Simulation summary

Al in place of one Co atom in the top plane of the Co/Si-terminated CoSi2(110) surface by rev-vdW-DF2 => signed vertical distance of Al above the clean slab's top atoms 0.55 Å, Al off-centering distance 0.55 Å, Al–Si nearest-neighbour distance 2.59 Å, net Bader charge of Al 1.23 e, maximum host-atom displacement Δr_max 0.28 Å
Al in place of one Ru atom 0.7 Å below the Ru(10-10) surface by rev-vdW-DF2 => signed vertical distance of Al above the clean slab's top atoms -0.52 Å, Al off-centering distance 0.17 Å, Al–Ru nearest-neighbour distance 2.63 Å, net Bader charge of Al 1.63 e, maximum host-atom displacement Δr_max 0.05 Å
Mo(110) slab with a single Al-for-Mo substitution at 2.1 Å depth by rev-vdW-DF2 => signed vertical distance of Al above the clean slab's top atoms -2.14 Å, Al off-centering distance 0.02 Å, Al–Mo nearest-neighbour distance 2.73 Å, net Bader charge of Al 1.10 e, maximum host-atom displacement Δr_max 0.09 Å
one aluminum atom incorporated on the platinum sublattice of PtSi at 1.0 Å below the silicon-terminated (011) face, axes b < a < c, Al relaxes off the site by rev-vdW-DF2 => signed vertical distance of Al above the clean slab's top atoms -0.14 Å, Al off-centering distance 1.01 Å, Al–Pt nearest-neighbour distance 2.55 Å, Al–Si nearest-neighbour distance 2.55 Å, net Bader charge of Al 1.49 e, maximum host-atom displacement Δr_max 0.38 Å
substitutional Al at the Si site 4.2 Å below the Si-terminated (011) surface of MnP-type RhSi, axes b < a < c by rev-vdW-DF2 => signed vertical distance of Al above the clean slab's top atoms -4.24 Å, Al off-centering distance 0.04 Å, Al–Rh nearest-neighbour distance 2.46 Å, Al–Si nearest-neighbour distance 2.67 Å, net Bader charge of Al 1.89 e, maximum host-atom displacement Δr_max 0.08 Å
one aluminum atom incorporated on the titanium sublattice of Ti5Si3 at 1.1 Å below the Si/Ti-terminated (0001) face by rev-vdW-DF2 => signed vertical distance of Al above the clean slab's top atoms -0.99 Å, Al off-centering distance 0.14 Å, Al–Si nearest-neighbour distance 2.54 Å, Al–Ti nearest-neighbour distance 2.81 Å, net Bader charge of Al 1.45 e, maximum host-atom displacement Δr_max 0.05 Å
Al in place of one Ti atom 0.8 Å below the Si/Ti-terminated TiSi(210) surface, axes b < c < a by rev-vdW-DF2 => signed vertical distance of Al above the clean slab's top atoms -0.73 Å, Al off-centering distance 0.16 Å, Al–Si nearest-neighbour distance 2.59 Å, Al–Ti nearest-neighbour distance 3.10 Å, net Bader charge of Al 1.42 e, maximum host-atom displacement Δr_max 0.14 Å
one Al atom replacing one Si atom 0.4 Å under the Si-terminated (10-12) face of NbSi2 by rev-vdW-DF2 => signed vertical distance of Al above the clean slab's top atoms -0.22 Å, Al off-centering distance 0.18 Å, Al–Si nearest-neighbour distance 2.57 Å, Al–Nb nearest-neighbour distance 2.78 Å, net Bader charge of Al 0.53 e, maximum host-atom displacement Δr_max 0.10 Å
Al_Si in tetragonal MoSi2(110) (Mo/Si termination, site depth 2.3 Å) by rev-vdW-DF2 => signed vertical distance of Al above the clean slab's top atoms -2.25 Å, Al off-centering distance 0.03 Å, Al–Si nearest-neighbour distance 2.57 Å, Al–Mo nearest-neighbour distance 2.62 Å, net Bader charge of Al 1.73 e, maximum host-atom displacement Δr_max 0.09 Å
Al_Ta antisite 1.3 Å below the Al-terminated Al3Ta(110) surface by rev-vdW-DF2 => signed vertical distance of Al above the clean slab's top atoms -0.71 Å, Al off-centering distance 0.55 Å, nearest Al–Al distance for the Al atom 2.73 Å, net Bader charge of Al 0.04 e, maximum host-atom displacement Δr_max 0.21 Å
Al_Si in C54-TiSi2(131) (Si/Ti termination, site depth 0.5 Å), axes a < b < c by rev-vdW-DF2 => signed vertical distance of Al above the clean slab's top atoms -0.43 Å, Al off-centering distance 0.14 Å, Al–Si nearest-neighbour distance 2.55 Å, Al–Ti nearest-neighbour distance 2.67 Å, net Bader charge of Al 0.78 e, maximum host-atom displacement Δr_max 0.17 Å
Al in place of one Ti atom 4.2 Å below the Al-terminated γ-TiAl(110) surface, indices of the four-atom cell by rev-vdW-DF2 => signed vertical distance of Al above the clean slab's top atoms -4.15 Å, Al off-centering distance 0.01 Å, Al–Ti nearest-neighbour distance 2.71 Å, nearest Al–Al distance for the Al atom 2.85 Å, net Bader charge of Al -0.28 e, maximum host-atom displacement Δr_max 0.10 Å
Al in place of one Ni atom 0.2 Å below the Al/Ni-terminated NiAl(110) surface by rev-vdW-DF2 => signed vertical distance of Al above the clean slab's top atoms 0.44 Å, Al off-centering distance 0.63 Å, nearest Al–Al distance for the Al atom 2.64 Å, Al–Ni nearest-neighbour distance 2.75 Å, net Bader charge of Al 0.08 e, maximum host-atom displacement Δr_max 0.20 Å
Rh(110) slab with a single Al-for-Rh substitution at 5.2 Å depth by rev-vdW-DF2 (remark: run without spin, though it may be magnetic) => signed vertical distance of Al above the clean slab's top atoms -5.28 Å, Al off-centering distance 0.05 Å, Al–Rh nearest-neighbour distance 2.64 Å, net Bader charge of Al 1.97 e, maximum host-atom displacement Δr_max 0.03 Å
one aluminum atom incorporated on the molybdenum sublattice of Mo3Si at 4.1 Å below the silicon-terminated (110) face by rev-vdW-DF2 => signed vertical distance of Al above the clean slab's top atoms -4.08 Å, Al off-centering distance 0.02 Å, Al–Mo nearest-neighbour distance 2.46 Å, Al–Si nearest-neighbour distance 2.70 Å, net Bader charge of Al 1.63 e, maximum host-atom displacement Δr_max 0.04 Å
Al in place of one Sc atom 4.9 Å below the Al/Sc-terminated Al3Sc(111) surface by rev-vdW-DF2 => signed vertical distance of Al above the clean slab's top atoms -4.83 Å, Al off-centering distance 0.08 Å, nearest Al–Al distance for the Al atom 2.83 Å, net Bader charge of Al 0.17 e, maximum host-atom displacement Δr_max 0.05 Å
Cu(110) slab with a single Al-for-Cu substitution at 1.2 Å depth by rev-vdW-DF2 => signed vertical distance of Al above the clean slab's top atoms -1.04 Å, Al off-centering distance 0.12 Å, Al–Cu nearest-neighbour distance 2.50 Å, net Bader charge of Al 1.50 e, maximum host-atom displacement Δr_max 0.06 Å
Al in place of one Co atom 4.1 Å below the Al/Co-terminated CoAl(110) surface by rev-vdW-DF2 => signed vertical distance of Al above the clean slab's top atoms -4.06 Å, Al off-centering distance 0.08 Å, nearest Al–Al distance for the Al atom 2.55 Å, Al–Co nearest-neighbour distance 2.74 Å, net Bader charge of Al 0.32 e, maximum host-atom displacement Δr_max 0.17 Å
substitutional Al at the Ni site 3.3 Å below the Ni/Si-terminated NiSi(010) surface, axes b < a < c by rev-vdW-DF2 => signed vertical distance of Al above the clean slab's top atoms -3.22 Å, Al off-centering distance 0.15 Å, Al–Si nearest-neighbour distance 2.44 Å, Al–Ni nearest-neighbour distance 2.55 Å, net Bader charge of Al 1.85 e, maximum host-atom displacement Δr_max 0.27 Å
one Al atom replacing one Si atom 5.3 Å under the Si-terminated (021) face of ZrSi2, axes c < a < b by rev-vdW-DF2 => signed vertical distance of Al above the clean slab's top atoms -5.29 Å, Al off-centering distance 0.02 Å, Al–Si nearest-neighbour distance 2.62 Å, Al–Zr nearest-neighbour distance 2.86 Å, net Bader charge of Al 0.80 e, maximum host-atom displacement Δr_max 0.08 Å
Al in place of one Co atom 0.9 Å below the Co/Si-terminated CoSi(100) surface, Al relaxes off the site by rev-vdW-DF2 => signed vertical distance of Al above the clean slab's top atoms 0.55 Å, Al off-centering distance 1.41 Å, Al–Si nearest-neighbour distance 2.43 Å, Al–Co nearest-neighbour distance 2.50 Å, net Bader charge of Al 1.48 e, maximum host-atom displacement Δr_max 0.27 Å